WSiC2 [No. 160] was studied in DFT-r2SCAN, where its a-axis lattice constant equals 3.100 Å and its length of lattice vector c equals 16.78 Å.
Hf3SnO8 [Immm] was studied in DFT-PBE, where its theoretical largest E_g near the Fermi energy equals 2.816 eV and its theoretical gap between the highest occupied and lowest unoccupied levels equals 2.816 eV.
Within LAK, a film, in (001) orientation, of ordered Sn0.5Ge0.5O2 (about 8 Å thick ({101} on the underlying tetragonal axes), with S for the outermost O) is found to have a theoretical energy band gap of 1.02 eV.
Within DFT-PBEsol, the (100) surface of Ga2NAs [Pmn21] (7.1 Å film) is found to have a surface energy per unit area of 0.65 J m-2.
A neutral N self-interstitial in chalcopyrite MgSiN2 [No. 122] (32-atom cell, from the pure elements) was studied in DFT-PBEsol, where its formation energy equals 4.01 eV.
Within HSE06@PBE, a 2D slab of Sb3GaSeS3Te2 [No. 8] (1 layer) is found to have a theoretical energy band gap of 0.96 eV.
The (001) face of cubic SrSi2 (6.6 Å film) was studied in DFT-PBE, where its E_vac − E_F equals 3.40 eV.
A film, in (111) orientation, of LiCd (about 8 Å thick) was studied in PBE+D3(BJ), where its E_vac − E_F equals 4.02 eV.
Ag2CuSn [No. 11] was studied in PET-OMAD-S (machine-learned potential) (remark: without LO-TO splitting), where its highest-frequency Γ mode without LO–TO splitting equals 182 1/cm.
Within LAK, the (11-20) face of In2AlSb3 [No. 156] (9.1 Å film) is found to have a theoretical energy band gap of 1.12 eV.
The (100) face of D022 VNi3 (7.0 Å film) was studied in DFT-PBEsol, where its avg. NN distance r_NN equals 2.393 Å, its film thickness (nucleus to nucleus) equals 5.203 Å and its minimum atomic pair distance r_min equals 2.372 Å.
Within vdW-DF-C09, a 2D slab of PdTa2S2Se4 [No. 12] (1 layer) is found to have a theoretical energy band gap of 0.00 eV.
Sr2Bi2O4BrCl [Amm2] was studied in SevenNet-l3i5 (machine-learned potential), where its ΔE_f equals -2.00 eV per atom.
Within DFT-PBE, chalcopyrite MgSnP2 is found to have a mass per unit volume of 3.332 g cm⁻³, an avg. NN distance r_NN of 2.547 Å, an a-axis lattice constant of 5.935 Å, a length of lattice vector c of 11.60 Å and an avg. distance from Sn to its 4 NNs of 2.543 Å.
Within PET-MAD-S 1.6+D3(BJ) (machine-learned potential), a sheet of WSSe [P3m1] (1 layer) is found to have a ΔE_f of -0.72 eV per atom.
Within HSE06@PBE, Cd3SiO5 [No. 129] is found to have a theoretical largest E_g near the Fermi energy of 2.326 eV and a theoretical gap between the highest occupied and lowest unoccupied levels of 2.326 eV.
Pt2NiPd2 [No. 8] was studied in DFT (LDA) (remark: doubtful: it includes the strain energy of another functional's geometry), where its formation energy referenced to the C2/m phases of Pt2Ni3 and Pt2Pd3 equals 27.81 meV atom⁻¹.
A neutral Ta vacancy in HfTaSi2 [No. 166] (28-atom cell) was studied in DFT-PBE, where its N(E) within ~0.4 eV of E_F equals 0.505 states/eV per atom.
The (110) face of CrFe2Al [No. 225] (4.0 Å film) was studied in MACE-MPA-0 (machine-learned potential), where its surface energy per unit area equals 2.06 J m-2.
A 2D slab of 1T-SnS2 (5 layers) was studied in HSEsol, where its VBM depth below vacuum equals 7.21 eV. As measured, SnS2 (P-3m1) has an ionisation energy of 6.44 eV (single crystal, 300 K, slight surface contamination, possible band bending, XPS).
Within DFT (LDA), Mg2AlB6 [No. 65] is found to have a N(E) within ~0.4 eV of E_F of 0.153 states/eV per atom.
The (001) face of Rb2CaH4 [No. 139] (21.9 Å film) was studied in DFT (LDA), where its VBM depth below vacuum equals 4.21 eV.
Within PBE0@PBE, a neutral Cl self-interstitial in Li6ZnCl8 [No. 225] (30-atom cell) is found to have a theoretical gap between the highest occupied and lowest unoccupied levels of 2.361 eV, a total spin moment per cell of 1 μ_B and a largest single-site spin moment (m_max) of 0.259 μ_B.
The (110) face of CdO [No. 216] (9.1 Å film) was studied in DFT-HSE06, where its theoretical energy band gap equals 1.61 eV. In experiments on bulk CdO (Fm-3m), the optical gap is 2.1 eV (mostly optical values, may exceed electronic gap).
The (001) face of trirutile Fe2TeO6 (17.9 Å film) was studied in DFT-PBE (remark: not the ground state), where its EA equals 5.36 eV.
Within PET-MAD-S 1.6 (machine-learned potential), a substitutional Cd impurity at the Ag site (next to 9 Ag, 1 Bi, 3 Sb and 1 Sr) in SrAg4SbBi [No. 160] (1 in 16) is found to have a substitution energy E_sub of 0.04 eV.
Within MACE-MPA-0 (machine-learned potential), the (110) face of CoNiAl2 [No. 123] (4.0 Å film) is found to have a surface energy per unit area of 1.91 J m-2.
Within DFT-PBE, WVO4 [Pmn21] is found to have a magnetic moment of 0.29 μB per atom.
The (010) face of InGaAlSb3 [No. 44] (4.4 Å film) was studied in PET-OMat-S+D3(BJ) (machine-learned potential), where its surface energy per unit area equals 0.56 J m-2.
A neutral O vacancy (next to 1 W) in ordered W0.5Mo0.5O3 [No. 99] (32-atom cell, from the pure elements) was studied in BLYP (remark: doubtful: it includes the strain energy of another functional's geometry), where its formation energy equals 2.98 eV.
Within DFT-PBE, the (101) face of Ta2Co [No. 140] (7.7 Å film) is found to have a N(E) within ~0.2 eV of E_F of 1.150 states/eV per atom.
The (010) face of brookite TiO2 [No. 61] (13.8 Å film) was studied in DFT (LDA), where its theoretical min. direct gap equals 2.177 eV. Experiment gives bulk TiO2 (brookite, Pbca) a band gap of 3.0 eV.